Simulation summary

At the r2SCAN+rVV10 level, RhPtSi in F-43m shows a DOS within ~0.4 eV of E$_F$ of 0.310 states/eV per atom.

According to DFT (PBEsol), Bi substituting for Ge (site 1 of 3) in Ba2MgAu3Ge4 in P-4m2 (1 in 16) has a DOS within ~0.4 eV of E$_F$ of 0.366 states/eV per atom.

At the optPBE-vdW level, Ga$_2$Al$_6$N$_7$P in P3m1 shows a DOS within ~0.4 eV of E$_F$ of 0.061 states/eV per atom.

According to HISS+SOC, titanium disilicide in P3$_2$12 has a DOS within ~0.4 eV of E$_F$ of 0.289 states/eV per atom.

According to rev-vdW-DF2, a C$_\text{Si}$ center in 1T-silicon ditelluride (1 of 9 replaced) has a DOS within ~0.4 eV of E$_F$ of 0.514 states/eV per atom.

According to mBEEF, ordered Hf$_{0.25}$Ti$_{1.75}$N in Imm2 has a DOS within ~0.4 eV of E$_F$ of 0.475 states/eV per atom.

At the DFT (r2SCAN) level, Mg$_2$Sc$_3$Ag$_3$ in C2/m (remark: doubtful: the average over energy may be far from the value at the Fermi level itself, and can even change the other way) shows a DOS within ~0.4 eV of E$_F$ of 0.758 states/eV per atom.

According to SG4, a neutral O$_\text{i}$ center in K$_2$TaSnO$_6$ in Fm$\bar{3}$m (30-site supercell) (remark: doubtful: the average over energy may be far from the value at the Fermi level itself, and can even change the other way) has a DOS within ~0.4 eV of E$_F$ of 0.527 states/eV per atom.

According to DFT (PBEsol), Ca$_4$IrRh$_2$PtSi$_4$ in Pm has a DOS within ~0.4 eV of E$_F$ of 0.489 states/eV per atom and a Ca$_2$PtRhSi$_2$–Ca$_2$IrRhSi$_2$ mixing energy (P21/m endmembers as reference) of -1.917 meV atom⁻¹.

At the rMS-RPBEl level, a Zn$_\text{Si}$ center in B20 nickel monosilicide in P2$_1$3 (1 of 16 replaced) (remark: doubtful: the average over energy may be far from the value at the Fermi level itself, and can even change the other way) shows a DOS within ~0.4 eV of E$_F$ of 0.308 states/eV per atom.

At the DFT (PBEsol) level, a Bi$_\text{Sb}$ center in Ag$_2$GeSbS$_4$ in Pmn2$_1$ (1 of 4 replaced) shows a DOS within ~0.4 eV of E$_F$ of 0.149 states/eV per atom.

At the HISS level, a neutral Si vacancy (8-fold site) in BaPd6Si4 in P-6m2 (33-atom cell) shows a DOS within ~0.4 eV of E$_F$ of 0.290 states/eV per atom.

According to hybrid DFT (HSE06), a Co$_\text{Cu}$ center in Mg$_4$La$_2$PtCu in Amm2 (1 of 4 replaced) has a DOS within ~0.4 eV of E$_F$ of 0.455 states/eV per atom.

According to SOGGA, Hf$_2$ZrCo$_4$Si$_4$ in Immm has a DOS within ~0.4 eV of E$_F$ of 0.674 states/eV per atom.

According to rVV10, a neutral Sn vacancy in U2Ir2Sn in P4/mbm (30-atom cell) has a DOS within ~0.4 eV of E$_F$ of 2.019 states/eV per atom, a spin polarisation of the electronic states near the Fermi level of 45.91 % and a maximum local spin moment of 1.031 μB.

According to hybrid DFT (HSE06), La5Ag2Sb in I4/mcm has a DOS within ~0.4 eV of E$_F$ of 0.959 states/eV per atom.